| compound | space group | case | functional | remark | result |
|---|---|---|---|---|---|
| monoclinic ordered KCl₀.₅Br₀.₅ | C2/m | sheared by +2.25% between the [100] and [010] axes | optB88-vdW | - | direction-averaged hole mass m_h (harmonic mean) 1.592 m0; total energy per atom referenced to zero strain 0.987 meV per atom; shearing stress 0.426 GPa |
| rhombohedral ScNaH₂F₂ | R3m | - | rev-vdW-DF2 | doubtful | direction-averaged hole mass m_h (harmonic mean) 2.485 m0 |